Calculated properties

Compound; Case; Functional; Remark; Result
octafluorocyclobutane adsorbed on bare GaAs(110); 0.74 intact molecules per nm²; r2SCAN+rVV10; -; "surface deformation energy 0.01 eV; distortion energy of the adsorbate, E_dist,ads 0.02 eV; interaction energy between the deformed adsorbate and the deformed surface -0.44 eV; non-local van der Waals contribution to the adsorption energy -0.30 eV"
SiMe3(OMe) adsorbed on bare monoclinic HfO2(-111); 0.76 intact molecules per nm²; r2SCAN+rVV10; -; "surface deformation energy 0.22 eV; distortion energy of the adsorbate, E_dist,ads 0.13 eV; interaction energy between the deformed adsorbate and the deformed surface -1.73 eV; non-local van der Waals contribution to the adsorption energy -0.50 eV"
Hf(NMe2)4 adsorbed on hydroxylated monoclinic ZrO2(-111), with 2.3 terminal OH, 2.3 bridging OH and 2.3 H2O per nm²; coverage 0.75 per nm², intact; r2SCAN+rVV10; "partly dissociated, with a bond stretched by over 18%; at best metastable, as a reacted form is lower in r2SCAN+rVV10; a bond of the surface opens"; "surface deformation energy 2.34 eV; distortion energy of the adsorbate, E_dist,ads 3.89 eV; interaction energy between the deformed adsorbate and the deformed surface -7.99 eV; non-local van der Waals contribution to the adsorption energy -1.21 eV"
atomic N adsorbed on chlorinated α-Al2O3(0001), with 5.1 terminal Cl and 5.1 bridging OH per nm²; adsorbate loading of 0.73 per nm²; r2SCAN+rVV10; at best metastable, as a reacted form is lower in r2SCAN+rVV10; "surface deformation energy 0.07 eV; interaction energy between the deformed adsorbate and the deformed surface -0.15 eV; non-local van der Waals contribution to the adsorption energy -0.11 eV; change in zero-point energy upon adsorption 0.02 eV; harmonic wavenumber of the highest-frequency adsorbate mode 144 1/cm"
WCl5 on clean In0.5Ga0.5As(110); 0.69 intact molecules per nm²; r2SCAN+rVV10; "the gap nearly closes, so it's sensitive to the cell and method; the alloy is an ordered stand-in"; "surface deformation energy 0.40 eV; distortion energy of the adsorbate, E_dist,ads 1.07 eV; interaction energy between the deformed adsorbate and the deformed surface -3.33 eV; non-local van der Waals contribution to the adsorption energy -0.54 eV; change in zero-point energy upon adsorption 0.01 eV; harmonic wavenumber of the highest-frequency adsorbate mode 383 1/cm"
Pt(MeCp)Me3 adsorbed on Si(111), with one CH3 on each top Si atom; coverage 0.87 per nm², intact; r2SCAN+rVV10; -; "surface deformation energy 0.01 eV; distortion energy of the adsorbate, E_dist,ads 0.02 eV; interaction energy between the deformed adsorbate and the deformed surface -0.48 eV; non-local van der Waals contribution to the adsorption energy -0.37 eV"
hydroxylated bixbyite In2O3(111) (3.4 bridging OH per nm²) with adsorbed SF6; 0.56 intact molecules per nm²; r2SCAN+rVV10; -; "surface deformation energy 0.00 eV; distortion energy of the adsorbate, E_dist,ads 0.00 eV; interaction energy between the deformed adsorbate and the deformed surface -0.41 eV; non-local van der Waals contribution to the adsorption energy -0.28 eV"